{"formula": "C1 Ga1 Ta3", "sg": "Cmcm", "xc": "r2SCAN+SOC", "theoretical band gap [eV]": 0.00}
{"formula": "Ti4AgAl5", "sg": "P4/mmm", "case": "on the lattice of Ni4AgAl5", "xc": "HSE06", "theoretical band gap [eV]": 0.00}